compound; symmetry; functional; remark; result; observed
orthorhombic KAu4; #63; r2SCAN; -; heat of formation -0.15 eV per atom; -
cubic TbTmF6; #225; PBE; 4f levels left out; computed energy band gap 7.12 eV; -
tetragonal NaPbBrF2; #107; r2SCAN+rVV10; -; heat of formation -2.30 eV per atom; -
CeMn4Al8; I4/mmm; r2SCAN; -; "maximum on-site magnetic moment 2.89 Bohr magnetons; saturation magnetization 0.00 T; Fermi-level spin polarization magnitude 0.0 %"; -
rhombohedral MoCrB4; #160; r2SCAN; -; "theoretical density 6.27 g cm⁻³; formation energy ΔEcp relative to the most competing phases 16 meV/atom; E_coh 6.03 eV per atom; DOS(EF) 0.35 per eV per atom"; -
orthorhombic GdAg2; #74; r2SCAN+rVV10; -; B0 77 GPa; -
tetragonal Ba2FeSnO6; #107; r2SCAN; -; heat of formation -2.31 eV per atom; -
Cs2O; Pnma; r2SCAN; -; "theoretical density 4.57 g cm⁻³; formation energy ΔEcp relative to the most competing phases 34 meV/atom; E_coh 2.48 eV per atom"; "Cs2O (R-3m): cohesive energy 2.47 eV per atom (atomization enthalpy at 298 K, from measured heats, thermochemical cycle); Cs2O (anti-CdCl2 type, R-3m): density 4.6 g/cm³ (powder, directly observed, not X-ray density)"
tetragonal zirconium oxide sulfide; #129; HSE06; -; computed energy band gap 1.63 eV; -
tetragonal HgAu2Se2; #92; r2SCAN+rVV10; -; computed direct gap Eg^dir 1.27 eV; -
monoclinic Rb2KYF6; -; r2SCAN; -; "shear modulus 13 GPa; Young's modulus E 35 GPa"; -
tetragonal ThTc2Ru2B4; #81; r2SCAN; -; heat of formation -0.51 eV per atom; -
triclinic AlSi2O5F; #1; r2SCAN; -; r2SCAN high-frequency relative permittivity 2.33; -
cubic Sr2Sn; #225; HSE06; -; computed direct gap Eg^dir 0.89 eV; -
trigonal Cs2PtHg; #164; r2SCAN+rVV10; -; "theoretical density 6.98 g cm⁻³; formation energy ΔEcp relative to the most competing phases -19 meV/atom; E_coh 2.33 eV per atom; DOS(EF) 0.35 per eV per atom"; -
TiSiSb; P4/nmm; PBE; -; B0 110 GPa; -